Q: What does r²SCAN+rVV10 give for BaIn2SiTe6 (I422)?
A: The density ρ is 5.20 g/cm^3, the E_hull (compound itself excluded from the hull) is 49 meV/atom and the E_coh is 3.39 eV/atom.

Q: What does r²SCAN give for La2Fe2Si2C (C2/m)?
A: The maximum magnetic moment on an individual atom is 1.68 μ_B, the μ_0M is 0.00 T, the Fermi-level spin polarization magnitude is 0.0 % and the magnetic energy difference ΔE = E_other − E_FM (lowest-energy other order) is -81 meV per magnetic atom.

Q: What does r²SCAN+rVV10 give for CsPd2Pb3 (P-6m2)?
A: The density ρ is 9.44 g/cm^3, the E_hull (compound itself excluded from the hull) is 114 meV/atom, the E_coh is 3.38 eV/atom and the N(E_F) is 0.33 per eV per atom.

Task: estimate the VASP (PBEsol with hybrid band edges) result for (GaAs)_(1−x)(InAs)_x with x = 20% (Be doping 10^20.6 cm⁻³, Se co-doping 10^19.7 cm⁻³, growth temp. 900 °C, anion share 0.8).
Answer: log10 of the free hole concentration p in cm⁻³ 20.22, acceptor ionisation energy 0.0191 eV, log₁₀ of the charge carried by compensating defects in e per cm³ 19.98 and supersaturation of the dopant 0.152 eV

Task: estimate the HSE06 result for Ba2RhTaO6 (P4/mmm).
Answer: theoretical electronic band gap 0.86 eV

Task: estimate the r²SCAN+rVV10 result for ThRh2Ge2 (I4/mmm).
Answer: magnetization M 0.00 μB per atom

Task: estimate the r²SCAN result for the (151) surface of PtAl12 (Cmmm).
Answer: specific surface energy 1.07 J m-2

Task: estimate the PBE result for a (211) slab of CsCl-type thorium monotelluride.
Answer: electron work function 2.99 eV

Task: estimate the r²SCAN+rVV10 result for BiTh3O5 (P4/nmm).
Answer: magnetization M 0.00 μB per atom

Q: What does PET-MAD give for a (11-21) slab of ZrReSi (P-62m)?
A: The N2 dissociation TS energy from a machine-learning potential on structures it optimized is -0.87 eV, the non-dissociative N2 adsorption energy for structures optimised and evaluated with a machine-learning interatomic potential is -1.71 eV and the machine-learned force field (MLFF) energy of side-by-side N2 dissociation products at MLFF-optimized geometries is -3.37 eV.

Q: What does r²SCAN give for a (21-30) slab of Zr3Nb2Ga3B (P63/mcm)?
A: The specific surface energy is 1.97 J m-2.

Task: estimate the r²SCAN result for a (110) slab of AcRu2B2 (Fddd).
Answer: electron work function 3.90 eV